Hg$_3$SeTe$_2$ (space group P3m1, no. 156), (11$\bar{2}$0) surface, 6.8 Å thick film
functional: PBEsol
ionization potential (IP): 5.03 eV

ordered Hf$_{0.5}$Ti$_{0.5}$O$_2$ (space group Pmn2$_1$, no. 31), (100) surface, 5.9 Å thick film
functional: PBE
ionization potential (IP): 7.56 eV

ordered W$_{0.5}$Mo$_{0.5}$S$_2$ (space group C2/m, no. 12), two-dimensional crystal, 1L
functional: PBE+D3(BJ)
ionization potential (IP): 5.77 eV

Ga2TeSe (space group Cm), sheet, 1 layer
functional: r2SCAN
remark: doubtful
ionization potential (IP): 5.56 eV

GaP, (10$\bar{1}$0)-oriented film, ~10 Å thick, outermost P replaced by N
functional: PBEsol
ionization potential (IP): 5.03 eV

antifluorite Rb$_2$Se, (111) surface, 18.4 Å thick film
functional: PBE+D3(BJ)
ionization potential (IP): 2.96 eV

ordered In$_{0.5}$Ga$_{0.5}$N (space group R3m, no. 160), (11$\bar{2}$0) surface, 8.5 Å thick film
functional: HSE06@PBE
ionization potential (IP): 6.06 eV

CaZrSb$_2$ (space group R$\bar{3}$m, no. 166), (11$\bar{2}$0) surface, 8.4 Å thick film
functional: PBE+rVV10L
ionization potential (IP): 4.06 eV